Simulation summary

We ran r2SCAN with HSE06 band edges on a native Ca interstitial (Ca_i) in scheelite-type MoCaO4 (I4_1/a) (remark: further charges may be stable) and found that its number of unpaired electrons per defect of charge +2 is 0.00, its number of unpaired electrons per defect of charge +1 is 1 and its number of unpaired electrons per defect of charge 0 is 2. We ran r2SCAN with HSE06 band edges on a vacancy on the O sublattice (V_O) in Ti8SrBa7O24 (I4mm) (on the 8d position, fractional coordinates 0.25, 0, 0.87) (remark: further charges may be stable; By its imaginary polar vibration the perfect crystal would distort at 0 K, and these numbers are for the undistorted form) and found that its number of unpaired electrons per defect of charge +2 is 0.00 and its number of unpaired electrons per defect of charge +1 is 1. When Al at the Si position (Al_Si) in Ca5Si2N6 (C2/m) (4i position, fractional coordinates 0.33, 0, 0.43) is calculated with r2SCAN with HSE06 band edges (remark: further charges may be stable), the number of unpaired electrons per defect of charge 0 is 1 and the number of unpaired electrons per defect of charge -1 is 0.00. We ran r2SCAN with HSE06 band edges on a native Se interstitial (Se_i) in olivine-type Mg2SiSe4 and found that its number of unpaired electrons per defect of charge +2 is 0.00, its number of unpaired electrons per defect of charge +1 is 1, its number of unpaired electrons per defect of charge 0 is 0.00 and its number of unpaired electrons per defect of charge -2 is 0.00. When Si at the B position (Si_B) in NaBS2 (R-3c) is calculated with r2SCAN with HSE06 band edges, the number of unpaired electrons per defect of charge +1 is 0.00, the number of unpaired electrons per defect of charge 0 is 1 and the number of unpaired electrons per defect of charge -1 is 0.00. We ran r2SCAN with HSE06 band edges on a Mn atom occupying an Y lattice site in Al7N8Y (Cm) (remark: Its formation energy is below zero at every Fermi level, so either the crystal takes up this defect in bulk, or a competing phase that would limit it isn't listed) and found that its number of unpaired electrons per defect of charge +2 is 2, its number of unpaired electrons per defect of charge +1 is 3, its number of unpaired electrons per defect of charge 0 is 4 and its number of unpaired electrons per defect of charge -1 is 5. We ran r2SCAN+rVV10 with HSE06 band edges on Mg on Al's site in Ag2InAlSe4 (I-4) and found that its number of unpaired electrons per defect of charge 0 is 1 and its number of unpaired electrons per defect of charge -1 is 0.00. We ran r2SCAN with HSE06 band edges on Cr on Pb's site in Rb2PbO3 (Pnma) (remark: further charges may be stable) and found that its number of unpaired electrons per defect of charge +1 is 1 and its number of unpaired electrons per defect of charge 0 is 0.00. We ran r2SCAN with HSE06 band edges on a vacancy on the O sublattice (v_O) in α-V2Mg2O7 (P2_1/c) (Wyck. 4e, frac. coords [0.25, 0.14, 0.68]) (remark: further charges may be stable) and found that its number of unpaired electrons per defect of charge +2 is 0.00, its number of unpaired electrons per defect of charge +1 is 1 and its number of unpaired electrons per defect of charge 0 is 0.00. When Li on Cd's site in MgCdTe2 (Pmc21) is calculated with r2SCAN+rVV10 with HSE06 band edges (remark: further charges may be stable), the number of unpaired electrons per defect of charge 0 is 1 and the number of unpaired electrons per defect of charge -1 is 0.00. We ran r2SCAN with HSE06 band edges on a vacancy on the Al sublattice (V_Al) in Al2Cu2Se3S (C2) and found that its number of unpaired electrons per defect of charge -2 is 1 and its number of unpaired electrons per defect of charge -3 is 0.00. We ran r2SCAN with HSE06 band edges on a vacancy on the O sublattice (V_O) in P4ON6 (Pnnm) (remark: further charges may be stable) and found that its number of unpaired electrons per defect of charge +2 is 0.00, its number of unpaired electrons per defect of charge 0 is 0.00, its number of unpaired electrons per defect of charge -1 is 1 and its number of unpaired electrons per defect of charge -2 is 0.00. We ran r2SCAN with HSE06 band edges on Ti at the Ta position (Ti_Ta) in Ta3LaO9 (C2/m) (4i position, fractional coordinates 0.42, 0, 0.26) and found that its number of unpaired electrons per defect of charge +2 is 1, its number of unpaired electrons per defect of charge +1 is 0.00, its number of unpaired electrons per defect of charge 0 is 1 and its number of unpaired electrons per defect of charge -1 is 0.00. We ran r2SCAN with HSE06 band edges on a vacancy on the Zn sublattice (V_Zn) in Zn4P6ON12 (I-43m) and found that its number of unpaired electrons per defect of charge +2 is 0.00, its number of unpaired electrons per defect of charge 0 is 2, its number of unpaired electrons per defect of charge -1 is 1 and its number of unpaired electrons per defect of charge -2 is 0.00. When In at the Cd position (In_Cd) in BeCd3Te4 (I-42m) (Wyckoff 4d, x = 0, y = 0.5, z = 0.25) is calculated with r2SCAN+rVV10 with HSE06 band edges, the number of unpaired electrons per defect of charge +1 is 0.00, the number of unpaired electrons per defect of charge 0 is 1 and the number of unpaired electrons per defect of charge -1 is 0.00. When H in an interstitial position (H_i) in NbTa3Li4O12 (R3) is calculated with r2SCAN with HSE06 band edges, the number of unpaired electrons per defect of charge +1 is 0.00, the number of unpaired electrons per defect of charge 0 is 1 and the number of unpaired electrons per defect of charge -1 is 0.00. We ran r2SCAN with HSE06 band edges on Ca at the Y position (Ca_Y) in Y2C3O9 (I2_13) (remark: further charges may be stable) and found that its number of unpaired electrons per defect of charge 0 is 1 and its number of unpaired electrons per defect of charge -1 is 0.00. We ran r2SCAN with HSE06 band edges on F on O's site in Zn4V2O9 (P21) (site 2a at 0.01 0.18 0.08) and found that its number of unpaired electrons per defect of charge +1 is 0.00 and its number of unpaired electrons per defect of charge 0 is 1. We ran r2SCAN+rVV10 with HSE06 band edges on As at the S position (As_S) in Ba2P2S6 (P2_1/c) (Wyck. 4e, frac. coords [0.31, 0.53, 0.25]) and found that its number of unpaired electrons per defect of charge +3 is 0.00, its number of unpaired electrons per defect of charge +2 is 1, its number of unpaired electrons per defect of charge +1 is 0.00, its number of unpaired electrons per defect of charge 0 is 1 and its number of unpaired electrons per defect of charge -1 is 0.00. We ran r2SCAN with HSE06 band edges on Hf on the Ba site (Hf_Ba) in BaHfB2O6 (R-3c) and found that its number of unpaired electrons per defect of charge -4 is 0.00. When Mg at the La position (Mg_La) in Ag3LaP2S8 (C2/c) is calculated with r2SCAN with HSE06 band edges, the number of unpaired electrons per defect of charge 0 is 1 and the number of unpaired electrons per defect of charge -1 is 0.00. When As at the Se position (As_Se) in Bi4P6Se18 (P-1) (2i position, fractional coordinates 0.39, 0.83, 0.93) is calculated with r2SCAN+rVV10 with HSE06 band edges, the number of unpaired electrons per defect of charge +1 is 0.00, the number of unpaired electrons per defect of charge 0 is 1 and the number of unpaired electrons per defect of charge -1 is 0.00. We ran r2SCAN with HSE06 band edges on a native Nb interstitial (Nb_i) in Pd3Nb2Se8 (Pbam) and found that its number of unpaired electrons per defect of charge +3 is 2, its number of unpaired electrons per defect of charge +2 is 3 and its number of unpaired electrons per defect of charge 0 is 3. We ran r2SCAN with HSE06 band edges on Cr at the Ti position (Cr_Ti) in Ti4Lu2O11 (C2/c) (Wyckoff site 8f, x = 0.11, y = 0.02, z = 0.82) (remark: further charges may be stable) and found that its number of unpaired electrons per defect of charge +2 is 0.00, its number of unpaired electrons per defect of charge +1 is 1, its number of unpaired electrons per defect of charge 0 is 2 and its number of unpaired electrons per defect of charge -1 is 3.